Calculated properties

According to SevenNet-0 (machine-learned potential), Na$_{6}$Li$_{2}$HfO$_{6}$ [P1] has a cell volume per atom of 12 Å³/atom. At the DFT (PBEsol) level, a (110)-oriented rock-salt zirconium(III) nitride surface [Fm-3m] (9.8-Å-thick slab) shows a work function φ of 2.9 eV. In the lab, ZrN (Fm-3m) shows a work function of 3.9 eV. According to DFT (PBE), AlIn$_{3}$Ga$_{2}$Sb$_{6}$ [P1] has a cell volume per atom of 33 Å³/atom. At the r2SCAN meta-GGA level, a Sn dopant on a Sb site (SnSb) in SrPtSb [P-6m2] (with 25% tin and +0.75% equibiaxial strain parallel to (0001) in the ordered crystal's frame) shows a N(E) within ~0.4 eV of E$_{F}$ of 0.472 states/eV per atom. According to DFT (PBE), Ga$_{2}$AlN$_{2}$P [I-4m2] (remark: doubtful: the gap is so narrow that the bands may be crossed or inverted) has a calculated E$_{g}$ of 0.0 eV. According to DFT (PBE), luzonite-type InGa$_{3}$N$_{4}$ has a cell volume per atom of 13 Å³/atom. According to PBE+SOC, the (100) surface of matlockite (PbFCl) [P4/nmm] (10.2 Å film) has a surface formation energy of 0.2 J/m^2. At the vdW-DF-cx level, a neutral Cd vacancy in Cd2SnO4 [Pbam] (28-atom cell, from the pure elements) (remark: doubtful: it includes the strain energy of another functional's geometry) shows an energy of formation of 5.1 eV. At the PET-OMat-S (machine-learned potential) level, CaAg$_{3}$ [Pm-3m] shows a B$_{0}$ of 54 GPa. At the DFT (PBEsol) level, a (100)-oriented Mg$_{5}$Se$_{2}$Te$_{3}$ surface [C2/m] (4.6-Å-thick slab) shows an ionization potential (IP) of 5.4 eV. At the DFT (PBEsol) level, the (11-20) surface of LaAgZnAs2 [P3m1] (8.6 Å film) shows a surface formation energy of 0.8 J/m^2. According to DFT (PBEsol), tetragonal Ag4Na4SSeTe2 [I4mm] has a formation energy per atom of -0.5 eV per atom. According to vdW-DF2, the (11-20) surface of B2NP [R3m] (4.4 Å film) (remark: doubtful: it includes the strain energy of another functional's geometry) has a surface formation energy of 0.8 J/m^2. According to optB88-vdW, the (11-20) surface of TiTaCAl [R3m] (4.6 Å film) has a N(E) within ~0.2 eV of E$_{F}$ of 0.615 states/eV per atom. At the DFT-LDA level, a 2D form of MoSSe [P6$_{3}$mc] (thickness of 2 layers) (remark: doubtful) shows an ionization potential (IP) of 4.5 eV. At the r2SCAN meta-GGA level, LaCo$_{2}$Ge [R-3m] shows a mean magnitude of the group velocity on the Fermi surface of 2.815 10⁵ m/s. According to DFT (PBEsol), sulvanite-type copper tantalum selenide has an average electronic part of the relative permittivity of 7.520, a directionally averaged long-wavelength refractive index of 2.742 and a birefringence n$_{∥}$ − n$_{⊥}$ relative to the optic axis of 0.000. According to optB88-vdW, a (110)-oriented ZrSnS$_{4}$ surface [Imma] (5.1-Å-thick slab) has a conduction band minimum below the vacuum level of 5.0 eV. According to DFT (PBE), a neutral Ge interstitial in zinc-blende SiGe [F-43m] (54-atom cell) (remark: doubtful) has a M$_{tot}$ per cell of 0.157 Bohr magnetons and a largest on-site spin moment of 0.015 Bohr magnetons. According to r2SCAN meta-GGA, a Sc dopant on an Al site (ScAl) (site 2 of 2) in InGa$_{3}$Al$_{2}$N$_{6}$ [Pm] (1 out of 4) has an a of 5.611 angstrom, a b-axis length of 3.244 angstrom, a c-axis length of 7.956 angstrom, an average distance from the dopant site to its 4 nearest neighbors of 2.068 angstrom and a lattice volume change on a per-atom basis of 2.900 %. At the r2SCAN+D4 level, MgZnF$_{4}$ [I4$_{1}$md] (remark: doubtful) shows a harmonic mean of the directional hole effective masses of 2.938 m₀. At the DFT (PBE) level, the (0001) surface of Fe2O3 [R-3c] (8.9 Å film) shows a work function φ of 4.0 eV. When the (0001) surface of Fe2O3 (R-3c) is measured, the work function is 5.4 eV (α, single crystal, (0001) face, polished and annealed). According to DFT (PBE), Mn substituting for Sc in ScF3 [Pm-3m] (1 in 8) has an a of 4.040 angstrom, an average distance from the dopant site to its 6 nearest neighbors of 1.969 angstrom and a lattice volume change on a per-atom basis of -1.628 %. At the r2SCAN meta-GGA level, the (001) surface of chlorargyrite (silver monochloride) (11.2-Å-thick slab) (remark: doubtful: it includes the strain energy of another functional's geometry) shows a surface formation energy of 0.2 J/m^2.